First-principles data

Sc2Rh3In (P-3m1, #164) by r2SCAN => calculated density 8.66 g/cm3, energy above the convex hull of competing phases 8 meV per atom, cohesive energy 5.42 eV/atom, N(EF) 0.19 per eV per atom
TiVTc2 (Fm-3m, #225) by r2SCAN => calculated density 8.66 g/cm3, energy above the convex hull of competing phases 6 meV per atom, cohesive energy 5.97 eV/atom, N(EF) 0.71 per eV per atom